Formula  System  Method  Remark  Instantaneous restoring force experienced by the Si(CH3)3 moiety at time 10.3 fs [eV/Å]  Instantaneous restoring force experienced by the Si(CH3)3 moiety at time 20.8 fs [eV/Å]  Instantaneous restoring force experienced by the Si(CH3)3 moiety at time 31.3 fs [eV/Å]  Instantaneous restoring force experienced by the Si(CH3)3 moiety at time 44.8 fs [eV/Å]  Instantaneous restoring force experienced by the Si(CH3)3 moiety at time 61.3 fs [eV/Å]  Instantaneous restoring force experienced by the Si(CH3)3 moiety at time 80.8 fs [eV/Å]
amorphous SiO2 with 2.1 OSiMe3 and 2.1 OH per nm²  recoil ejection of Si(CH3)3 from the surface, kick along the outward normal to the group Si(CH3)3 as a whole, which has 1 Si-O bond to the surface and whose Si lies 2.09 Å below the highest atom, 1.45 nm² cell at 0 K, one trajectory after a recoil of 11.59 eV  r2SCAN molecular dynamics  a learned potential made the glass  4.25  3.96  3.48  2.99  2.59  1.64